Computed values

Ga(OH)₂(H₂O)-OSn(OH)₃ + H₃PO₄ reaction in water (Ga-O cleavage, cluster model of In, Ga, Zn or Sn oxide, e.g. IGZO, ITO), 3 added explicit waters, c(etchant) = 1 mol/L, via initial addition of the new group to the metal
functional: LC-ωPBE-D3(BJ)/SMD//B3LYP-D4
remark: this method missed its lab check; includes the metal's uptake of water; the metal may hold too few waters; forms with a further bridge, which can be much lower, were left out
Gibbs energy of the reactant complex relative to the separated reactants (25 °C): -80.7 kJ/mol
Gibbs energy of the product complex relative to the separated reactants (25 °C): -84.5 kJ/mol

monoclinic zirconia (P2₁/c), Tc substituting for Zr, charge 0, spin 3/2, about C1 symmetry, nucleus: O with 1 Tc at 2.12 Å and 3 Zr at 2.16 to 2.29 Å, 2.12 Å from the atom with the most spin
functional: HSE06 hybrid DFT
isotropic ¹⁷O hyperfine coupling a: -3.31 MHz
axial ¹⁷O hyperfine coupling b (A∥ = a + 2b): 1.88 MHz
quadrupole coupling eQVzz/h of ¹⁷O: -1.93 MHz
field-gradient asymmetry η: 0.23
net spin on the atom (in its Voronoi cell): 0.060 electrons
net s spin on the atom (in its PAW sphere): 0.001 electrons

gaseous SiCl2(NMe2), name: dichloro(dimethylamido)silicon
functional: G0W0@ωB97X-D3(BJ)//ωB97X-D3(BJ)
remark: not checked against measurements
binding energy of occupied level 7 (counted from the highest, with levels of like energy grouped): 12.7 eV
binding energy of occupied level 8 (counted from the highest, with levels of like energy grouped): 13.0 eV
binding energy of occupied level 9 (counted from the highest, with levels of like energy grouped): 13.4 eV
binding energy of occupied level 10 (counted from the highest, with levels of like energy grouped): 13.8 eV
binding energy of occupied level 11 (counted from the highest, with levels of like energy grouped): 13.8 eV
binding energy of occupied level 12 (counted from the highest, with levels of like energy grouped): 13.8 eV

intermediate in the aqueous oxidation of the Si-Si bond of SiH(OH)-SiH2 in the ring SiH(OH)(SiH2)5 (a cluster model of amorphous silicon) by HO2⁻, 3 further explicit waters, etchant at 1 mol/L, multistep oxidation; at this point: adduct
functional: ωB97M-V/SMD//B3LYP-D4
Si-Si Wiberg bond order (bond to the leaving group): 0.85
intrinsic atomic orbital charge on the central Si: 0.93 e
intrinsic atomic orbital charge on the leaving Si: 0.10 e

the reaction Hf(CH3O)(MeCp)2(CH3)(NH2)* + H* → Hf(CH3O)(MeCp)2(NH2)* + CH4* on Hf/N-terminated HfN(100)
functional: harmonic transition-state theory on optB88-vdW//rev-vdW-DF2
remark: the same calculation in rev-vdW-DF2 missed its lab check on barriers; a lower path, on which other bonds change too, may exist; further bonds break past the saddle
log10 of the forward rate constant in s⁻¹ (200 °C, per site at unit coverages): -8.8
log10 of the forward rate constant in s⁻¹ (300 °C, per site at unit coverages): -5.0
log10 of the forward rate constant in s⁻¹ (400 °C, per site at unit coverages): -2.3
log10 of the backward rate constant in s⁻¹ (300 °C, per site at unit coverages): -11.7

acid dissociation [Hf(C₆H₄O₂)₂(H₂O)₃] ⇌ [Hf(C₆H₄O₂)₂(OH)(H₂O)₂]⁻ + H⁺ in water, ligand, in any protonation state: catecholate
functional: LC-ωPBE-D3(BJ)/SMD//B3LYP-D4 with no outer waters and a literature proton hydration energy
remark: the same calculation in ωB97M-V/SMD missed its lab check; the method's mean absolute error on like measurements is 4.1 log units
pKa at 25 °C: 4.7

zinc-blende gallium phosphide, complex of N substituting for P and a Ga monovacancy, charge -3, C3v symmetry, atom: the defect's N, with 3 Ga as neighbours
functional: r2SCAN meta-GGA
on-site force constant (stiffest axis, with all other atoms held): 19.6 eV/Å²
on-site force constant (middle axis, with all other atoms held): 19.6 eV/Å²
on-site force constant (softest axis, with all other atoms held): 3.59 eV/Å²

silylation channel of the gas-phase CrO₂Cl₂ + SiHCl₃ reaction leading to CrO₂(SiCl₃)Cl + HCl
functional: r2SCAN-D4 on a saddle from the learned potential OrbMol-v2
remark: not checked against measurements; DFT didn't confirm this saddle
transition-state electronic energy relative to the separated reactants (singlet path): 144.6 kJ/mol

AlN(10-10), with one OH on each top Al and one H on each top N, after adsorbing 6.5 HCl per nm², 0.93 nm² cell
functional: r2SCAN+rVV10
remark: a rebuilt layer, which a real surface needn't reach; the starting surface has a lower form
shift of the vacuum level from the unmodified surface (against the potential deep in the slab): -0.81 eV

MgZnSe2 (P-4m2), interstitial Fe, an ordered alloy
functional: r2SCAN+rVV10 with HSE06 band edges
remark: a lower state may be missing; such peaks were too low in GaN
emission peak if radiative (electron capture at charge +2): 1.36 eV

Al (Fm-3m), solute In on the (111) surface, unreconstructed, with the B step (close-packed, with a triangular microfacet), on the vicinal (332) surface with terraces 13.1 Å wide, one In per 8.5 Å of step, with In as an adatom on the terrace, in an fcc hollow
functional: DFT (PBEsol)
height above the unrelaxed terrace: 2.40 Å
shortest In-Al distance: 2.91 Å

single Br atom inserted into amorphous MoN, in one cell, at the most stable site, with nearby atoms Mo 2.49, Mo 2.54, Mo 2.57, N 2.64, Mo 2.81, N 2.83, N 2.83, N 2.86 Å away, without zero-point energy
functional: PBEsol on rescaled r2SCAN geometries
remark: not checked against measurements; the glass itself settled at a site, which makes this unsure; a most stable site has a host atom moved to another place, and a lower one may have been missed; a learned potential made the glass
solution energy at the most stable site (per atom, from Br2 gas): 0.01 eV

N_O point defect close to the interface of amorphous Al₂O₃ on amorphous In₃GaZn₂O₈, site with 1 Ga, 1 In and 2 Zn neighbors in amorphous In₃GaZn₂O₈, 6.9 Å away from interface 1
functional: HSE06 hybrid DFT
remark: one site in one model; the glass itself may hold the carrier; includes a wider rearrangement of the stack; not converged with the cell's size; this method missed its lab check; includes rebonding
mass-weighted displacement ΔQ between the charge states (+5/+3): 21.7 amu^½ Å

amine-functionalized monoclinic HfO₂(001) bearing 3.8 bridging NH₂ and 3.8 bridging OH groups per square nanometer, surface N atom (bonded to 2 H and 2 Hf, and to Hf of the adsorbate; donating an H bond to Cl; 0.1 Å above the adsorbate-free surface's top heavy atom) beside intact adsorbed HfCl4, surface coverage 0.95 nm⁻²
functional: r2SCAN on r2SCAN+rVV10 geometries
remark: the surface is metastable, as it has a lower form
Bader charge of N (ground state): -1.50 e
Bader charge of N (with the core hole, counting its charge): -1.39 e

rhombohedral bismuth selenide (R3̄m), Rh substituting for Bi
functional: HSE06 hybrid DFT
remark: this method missed its lab check
only stable charge: 0.00 e

MgZn₃Se₄ (P4̄3m), Fe in an interstitial position, ordered alloy
functional: r2SCAN meta-GGA
distance from the Fe atom to its nearest neighbour, Se (charge +3): 2.42 Å
distance from the Fe atom to its nearest neighbour, Se (charge +2): 2.48 Å
distance from the Fe atom to its nearest neighbour, Se (charge +1): 2.35 Å
distance from the Fe atom to its nearest neighbour, Se (charge 0): 2.35 Å

RuAl(110) with 1.0 F per nm² on the terrace, etch step *RuF2 + *F → RuF3(g) (the Ru is an adatom, and takes F from the terrace), 1.00 nm² supercell
functional: rev-vdW-DF2//r2SCAN+rVV10
remark: not checked against measurements; a higher saddle may lie on the way; a structure isn't fully relaxed; its electronic state is in doubt; r2SCAN+rVV10's magnetism here may be an artefact; the open-shell product is less sure
overall barrier (largest rise from any state to a later one, desorption included): 5.43 eV

β-Si₃N₄(0001) slab terminated by 6.0 OH and 6.0 NH per square nanometer of surface, surface O atom (bonded to H and Si, and to In of the adsorbate; donating an H bond to N; level with the adsorbate-free surface's top heavy atom) beside intact adsorbed InMe3, surface coverage 0.67 nm⁻²
functional: PBEsol ΔSCF on r2SCAN+rVV10 geometries
remark: its lab check passed, but had no case like this; the surface is metastable, as it has a lower form
core-level O 1s binding energy (from the vacuum level of the adsorbate-free surface, calibrated to one measured line): 537.99 eV

Al2O3 on Al0.25Ga0.75N(0001), N atom (bonded to 2 Al at 1.89 to 2.15 Å and 2 Ga at 1.94 to 1.96 Å; 3.2 Å from the defect's centre; 0.8 Å into the Al0.25Ga0.75N from the interface at the N face (000-1) of Al0.25Ga0.75N) at an N dangling bond (backed by three Al) (charge 0; spin moment 1 μB; 1.3 Å into the Al0.25Ga0.75N from the interface at the N face (000-1) of Al0.25Ga0.75N) in a stack
functional: HSE06 ΔSCF
remark: atoms' shifts narrowly missed their lab check; one small model of the interface; the glass has partly ordered; the mean of any spin-split line
core-level N 1s binding-energy shift (relative to the same atom without the defect): 0.02 eV

a-In-Ga-O (cation ratio In:Ga = 1:2), O atom (bonded to 2 In and 2 Ga at 1.87 to 2.51 Å), non-defective cell, melt-quench realization 5
functional: r2SCAN with semicore states
remark: such values missed their lab check; a learned potential made the glass
quadrupole coupling C_Q of ¹⁷O: 4.55 MHz

O-deficient site (V_O) with added N close to the a-SiO₂/a-InGaZnO₄ interface, at a depth of 2.2 Å in amorphous InGaZnO₄ from interface 2
functional: HSE06 hybrid DFT
remark: one site in one model; the passivant doesn't stay bonded at the defect
net spin moment (charge state +5): 0.00 μB
length of the N atom's shortest bond, to O (charge state +5): 1.224 Å
intrinsic atomic orbital (IAO) charge of the N atom (charge state +5): 0.35 e

TaN (P-6m2), interstitial S, most stable site, S takes a site of N and pushes that atom out, S next to 6 Ta and 4 N, host N displaced off the lattice sites, S taken from H2S with release of H2
functional: r2SCAN meta-GGA
remark: not checked against measurements; the small cell strains the interstitial, raising its energy
solution energy (without zero-point energy): 6.97 eV
solution energy (with zero-point energy): 6.92 eV

clean m-WO₃(001) surface with an adsorbed Mo_3 cluster, most stable cluster geometry obtained, surface reaction not included
functional: DFT (PBEsol)
remark: the same calculation in r2SCAN+rVV10 missed its lab check; an atom lies within the surface; may include a change of the surface itself; rests on an intact structure that is metastable against reacting with the surface
binding energy per atom against isolated adatoms (positive if bound): -0.36 eV

a-SiO₂ with one OH per six Si and one extra Mo atom, defect charge +1, ensemble average over cells
functional: r2SCAN meta-GGA
remark: the glass is a bond-switching model; a saddle is unconfirmed
Bader charge of Mo (at the transition state of migration): 1.24 e
strain energy of the glass (at the transition state of migration): 3.57 eV